First-principles data

## Hf-Zr-Ru compound HfZr4Ru in No. 12
r2SCAN results
magnitude of CQ(Ru): 68.3 MHz
highest nuclear quadrupole resonance frequency of ruthenium: 20.4 MHz

## Y-Cu-In compound Y8CuIn3 in No. 186
r2SCAN results
magnitude of CQ(In): 81.8 MHz
highest nuclear quadrupole resonance frequency of indium: 12.9 MHz

## CaPd2GaGe in P4/nmm
r2SCAN results
magnitude of CQ(Ga): 12.9 MHz
highest nuclear quadrupole resonance frequency of gallium: 6.44 MHz
zz component of the Ge electric-field-gradient tensor in its principal axis system: -1.36 ×10²¹ V/m²
EFG asymmetry parameter η at the Ge site: 0.00
magnitude of CQ(Ge): 6.44 MHz
highest nuclear quadrupole resonance frequency of germanium: 1.07 MHz

## La3Ta2N5S2 in No. 139
r2SCAN results
magnitude of CQ(S): 3.52 MHz
highest nuclear quadrupole resonance frequency of sulfur: 1.76 MHz

## Pd-Cu-Ga compound PdCuGa2 in No. 123
r2SCAN results
magnitude of CQ(Cu): 10.9 MHz
highest nuclear quadrupole resonance frequency of copper: 5.44 MHz
zz component of the Ga electric-field-gradient tensor in its principal axis system: -0.89 ×10²¹ V/m²
EFG asymmetry parameter η at the Ga site: 0.00
magnitude of CQ(Ga): 3.68 MHz
highest nuclear quadrupole resonance frequency of gallium: 1.84 MHz

## BaAg3In2 in Cmcm
r2SCAN results
magnitude of CQ(In): 93.7 MHz
highest nuclear quadrupole resonance frequency of indium: 14.9 MHz

## Na2SrMnBr8 in P2/m
r2SCAN+U+rVV10 results
magnitude of CQ(Sr): 40.7 MHz
highest nuclear quadrupole resonance frequency of strontium: 6.74 MHz
zz component of the Mn electric-field-gradient tensor in its principal axis system: -2.15 ×10²¹ V/m²
EFG asymmetry parameter η at the Mn site: 0.09
magnitude of CQ(Mn): 17.2 MHz
highest nuclear quadrupole resonance frequency of manganese: 5.15 MHz

## Zr-Ti-Pd compound ZrTi2Pd3 in No. 123
r2SCAN results
magnitude of CQ(Ti): 5.26 MHz
highest nuclear quadrupole resonance frequency of titanium: 1.13 MHz